DFT results

Chlorine on the oxygen site (next to 2 Ru) in Ba₃ZrRu₂O₉ [No. 194] (substituted fraction x = 1/18) was studied in r²SCAN, where its lattice constant a equals 5.849 Å, its lattice constant c equals 14.41 Å, its mean distance from the doped site to its 2 nearest neighbours equals 2.367 Å and its change in volume per atom equals 2.735 %.
Within GGA-PBEsol, Ni₆InSn [No. 123] is found to have a lattice constant a of 3.681 Å and a lattice constant c of 7.354 Å.
Within HSE, sulfur on the tellurium site in Zn₃Se₂Te [No. 186] (dopant: S, 25%) is found to have a lattice constant a of 4.089 Å, a lattice constant c of 20.13 Å, a mean distance from the doped site to its 4 nearest neighbours of 2.428 Å and a change in volume per atom of -2.958 %.
Al substituting for Ge in Pt2Ge [I4/mmm] (1 in 8) was studied in r²SCAN, where its lattice constant a equals 3.985 Å, its lattice constant c equals 6.245 Å, its mean distance from the doped site to its 8 nearest neighbours equals 2.527 Å and its change in volume per atom equals -0.493 %.
Within r²SCAN, aluminum on the tin site in LiNbOsSn [No. 216] (dopant: Al, 25%) is found to have a lattice constant a of 6.288 Å, a mean distance from the doped site to its 8 nearest neighbours of 2.663 Å and a change in volume per atom of -1.992 %.
Within r²SCAN, Ag substituting for Cd in CdZnSi2As4 [I-4] (1 in 5) is found to have a lattice constant a of 5.753 Å, a lattice constant c of 10.92 Å, a mean distance from the doped site to its 4 nearest neighbours of 2.541 Å and a change in volume per atom of -0.481 %.
Sodium on the magnesium site in MgAuCuO₄ [No. 74] (substituted fraction x = 1/4) was studied in r²SCAN, where its lattice constant a equals 5.437 Å, its lattice constant b equals 5.841 Å, its lattice constant c equals 12.12 Å, its mean distance from the doped site to its 4 nearest neighbours equals 2.200 Å and its change in volume per atom equals 3.095 %.
Within GGA-PBEsol, Ni₈Cu₃ [No. 12] is found to have a lattice constant a of 7.798 Å, a lattice constant b of 3.489 Å, a lattice constant c of 8.895 Å, a density of 9.390 g/cm³, a mean distance to the nearest neighbour of 2.442 Å and a β of the conventional cell of 105.2 °.
Germanium on the gallium site in Ni₂GaO₄ [No. 141] (substituted fraction x = 1/4) was studied in r²SCAN, where its lattice constant a equals 5.799 Å, its lattice constant c equals 8.198 Å, its mean distance from the doped site to its 4 nearest neighbours equals 1.781 Å and its change in volume per atom equals 0.342 %.
Within r²SCAN, Ba₂Au₇Bi [No. 115] is found to have a lattice constant a of 4.537 Å and a lattice constant c of 12.28 Å.
Scandium on the indium site in chalcopyrite AgInS₂ [No. 122] (substituted fraction x = 1/8) was studied in GGA-PBEsol, where its lattice constant a equals 5.791 Å, its lattice constant c equals 11.34 Å, its mean distance from the doped site to its 4 nearest neighbours equals 2.444 Å and its change in volume per atom equals -0.358 %.
Al5NAs3Sb [P1] was studied in GGA-PBEsol, where its lattice constant a equals 3.877 Å, its lattice constant b equals 5.401 Å and its lattice constant c equals 10.40 Å.
Within GGA-PBEsol, Fe₅CoNi₄ [No. 123] is found to have a lattice constant a of 2.470 Å and a lattice constant c of 17.64 Å.
La4Cu2O [I4/mmm] was studied in r²SCAN, where its lattice constant a equals 4.991 Å and its lattice constant c equals 14.37 Å.
Within r²SCAN, niobium on the tantalum site in TiTaGe [No. 139] (substituted fraction x = 1/10) is found to have a lattice constant a of 3.792 Å, a lattice constant c of 14.20 Å, a mean distance from the doped site to its 12 nearest neighbours of 2.856 Å and a change in volume per atom of -0.029 %.
Within r²SCAN, lithium on the magnesium site in Mg₂Pt₉Ag [No. 123] (substituted fraction x = 1/4) is found to have a lattice constant a of 3.939 Å, a lattice constant c of 11.74 Å, a mean distance from the doped site to its 12 nearest neighbours of 2.751 Å and a change in volume per atom of -0.940 %.
Within r²SCAN, selenium on the iodine site in FrIBrCl [No. 160] (substituted fraction x = 1/8) is found to have a lattice constant a of 6.570 Å, a lattice constant c of 12.70 Å, a mean distance from the doped site to its 2 nearest neighbours of 2.490 Å and a change in volume per atom of -0.963 %.
LiTcF6 [Fm-3m] was studied in r²SCAN, where its lattice constant a equals 7.718 Å.
Cadmium on the iron site in D019 Fe₃Sn (substituted fraction x = 1/18) was studied in r²SCAN, where its lattice constant a equals 5.557 Å, its lattice constant c equals 4.378 Å, its mean distance from the doped site to its 12 nearest neighbours equals 2.794 Å and its change in volume per atom equals 3.373 %.
La₂MnAu₃Ge₄ [No. 115] was studied in r²SCAN, where its lattice constant a equals 4.411 Å and its lattice constant c equals 10.71 Å.
Within r2SCAN+rVV10, palladium on the antimony site in tetradymite-type Sb₂SeTe₂ (substituted fraction x = 1/14) is found to have a lattice constant a of 4.172 Å, a lattice constant c of 30.09 Å, a mean distance from the doped site to its 6 nearest neighbours of 2.732 Å and a change in volume per atom of -2.999 %.
Rh₂InP [No. 59] was studied in r²SCAN, where its lattice constant a equals 3.553 Å, its lattice constant b equals 5.627 Å, its lattice constant c equals 6.540 Å, its density equals 8.930 g/cm³, its mean distance to the nearest neighbour equals 2.442 Å and its shortest distance between two atoms equals 2.310 Å.
Within r²SCAN, Fe₄Pt₃Ni₅ [No. 123] is found to have a lattice constant a of 3.660 Å and a lattice constant c of 11.06 Å.
Within r²SCAN, titanium on the scandium site in Sc₄Ru₃In [No. 123] (substituted fraction x = 1/16) is found to have a lattice constant a of 4.570 Å, a lattice constant c of 6.711 Å, a mean distance from the doped site to its 13 nearest neighbours of 2.928 Å and a change in volume per atom of -0.743 %.
Within r²SCAN, Ta2VFe3 [P63/mmc] (remark: doubtful) is found to have a lattice constant a of 4.894 Å and a lattice constant c of 7.961 Å.
Within r²SCAN, silver on the magnesium site in MgZrSb₂ [No. 164] (substituted fraction x = 1/9) is found to have a lattice constant a of 4.137 Å, a lattice constant c of 6.891 Å, a mean distance from the doped site to its 6 nearest neighbours of 2.936 Å and a change in volume per atom of -0.365 %.
Within r²SCAN, lead on the gallium site (next to 4 As) in GaAlAsSb [No. 160] (substituted fraction x = 1/8) is found to have a lattice constant a of 4.234 Å, a lattice constant c of 41.15 Å, a mean distance from the doped site to its 4 nearest neighbours of 2.774 Å and a change in volume per atom of 2.578 %.
Cobalt on the iridium site (site 2 of 2) in TaIr [No. 51] (substituted fraction x = 1/12) was studied in r²SCAN, where its lattice constant a equals 13.72 Å, its lattice constant b equals 2.857 Å, its lattice constant c equals 4.814 Å, its mean distance from the doped site to its 12 nearest neighbours equals 2.796 Å and its change in volume per atom equals -0.819 %.
CdZn7S5Se3 [P3m1] was studied in r²SCAN, where its lattice constant a equals 3.920 Å and its lattice constant c equals 25.76 Å.
Tin on the gallium site in MnCoGa₂ [No. 139] (substituted fraction x = 1/16) was studied in GGA-PBEsol, where its lattice constant a equals 3.888 Å, its lattice constant c equals 6.579 Å, its mean distance from the doped site to its 12 nearest neighbours equals 2.671 Å and its change in volume per atom equals 1.703 %.
Molybdenum on the niobium site in NbS [No. 156] (substituted fraction x = 1/18) was studied in r²SCAN, where its lattice constant a equals 3.295 Å, its lattice constant c equals 3.310 Å, its mean distance from the doped site to its 6 nearest neighbours equals 2.514 Å and its change in volume per atom equals -0.416 %.
Zinc on the indium site (site 1 of 5) in In₅Ga₂P₅As₂ [No. 8] (substituted fraction x = 1/15) was studied in r²SCAN, where its lattice constant a equals 7.112 Å, its lattice constant b equals 4.108 Å, its lattice constant c equals 23.66 Å, its mean distance from the doped site to its 4 nearest neighbours equals 2.400 Å and its change in volume per atom equals -1.313 %.